Simulation summary

## Si: silicon with 3 B added and 4 Si removed, in charge state −1, structure 8905aa
PBEsol results
energy from the start: -1.07 eV